Simulation summary

Crystal	Space group	System	Functional	Remark	Result	measured
alpha-GeTe	-	-	DFT (r2SCAN)	-	computed smallest direct gap 0.808 eV	-
HfTiO4	P21212	(010) surface, 5.1 Å film	vdW-DF-cx	-	electron affinity 3.61 eV	-
TiNbC2	R-3m	-	DFT (r2SCAN)	-	formation energy -0.91 eV per atom	-
CSi7	P3m1	(11-20) surface plane, film 3.6 angstroms in thickness	DFT-PBEsol	-	computed smallest direct gap 0.764 eV	-
In3AsSb2	P-3m1	(11-20) surface plane, film 8.2 angstroms in thickness	PBEsol+D3(BJ)	-	work function 4.55 eV	-
TiSSe	-	sheet	DFT-PBE	-	density of states within about 0.4 eV of the Fermi level 0.237 states/eV per atom	-
In2CTe	R3m	Bi replacing Te, 1 of 7 replaced	DFT-PBEsol	-	density of states within about 0.4 eV of the Fermi level 0.133 states/eV per atom	-
hafnium zirconium selenide (Hf2ZrSe6)	C2/m	sheet, 1L nanosheet	HSE06@PBE	-	computed band gap 1.24 eV	-
ordered W0.5Mo0.5Ru3	P-6m2	-	DFT-PBE	-	lattice constant a 5.496 Å; lattice constant c 4.359 Å	-
ZrSSe	P-6m2	-	PBE+D3(BJ)	-	lattice constant a 3.600 Å; lattice constant c 12.25 Å	-
B20 MnSi	P213	-	DFT-PBEsol	-	magnetic moment 0.47 μB per atom	saturation moment per atom 0.2 μB (magnetization measurement)
stannite Cu2ZnGeTe4	-	In replacing Zn, 1 of 4 replaced	DFT (r2SCAN)	-	lattice constant a 6.088 Å; lattice constant c 12.02 Å; mean distance from the doped site to its 4 nearest neighbours 2.826 Å; change in volume per atom 2.260 %	-
CoAl	R-3m	(11-20) surface, 5.4 Å film	DFT-PBEsol	-	density of states within about 0.2 eV of the Fermi level 1.032 states/eV per atom; spin polarisation near the Fermi level -49.32 %; largest spin moment on one atom 1.088 μB	-
K5CuSb2	R-3m	-	DFT-PBEsol	-	volume 34.9 Å³ per atom	-
Ti2TaW3	P3m1	(11-20) surface, 9.0 Å film	DFT (LDA)	doubtful: it includes the strain energy of another functional's geometry	surface energy 3.00 J/m²	-
WMoSe3Te	C2/m	sheet, 1 layer	r2SCAN+D3(BJ)	-	formation energy -0.46 eV per atom	-